DFT results

In2Ga2AsP2Sb (P2) / rVV10 (remark: doubtful: it includes the strain energy of another functional's geometry) / E_mix (ref. In₂Ga₂P₃Sb and In₂Ga₂As₃Sb, both Cmm2): 3.429 meV per atom